DFT results

formula; system; functional; remark; result
cyclo[C(CH₂CH₃)CH₂CH₂CH₂CH₂CH]* → cyclo[C(CH₂CH₃)CH₂CH₂CH₂CHCH]* + H* on Mo(111); -; harmonic transition-state theory on RPBE//rev-vdW-DF2; -; "lg(k_rev/s⁻¹) at 300 °C, site-normalised, unit coverages 6.8; log10 of the reactive uptake coefficient per gas-surface collision at T = 300 °C -9.0"
reaction RuO(cymene)* → RuO* + cymene* on Ru(10-15); cymene: p-cymene; harmonic transition-state theory on r2SCAN+rVV10//rev-vdW-DF2; "the same calculation in rev-vdW-DF2 missed its lab check on barriers; the path may not begin at the reactant's pose"; lg(k_rev/s⁻¹) at 300 °C, site-normalised, unit coverages 7.1
the reaction SiIOH* → OH* + SiI* on Si-terminated tetragonal MoSi2(112); -; harmonic transition-state theory on RPBE//rev-vdW-DF2; "the surface itself rearranges; no saddle, as the path falls straight to the products; further bonds break past the saddle"; lg(k_rev/s⁻¹) at 300 °C, site-normalised, unit coverages 8.4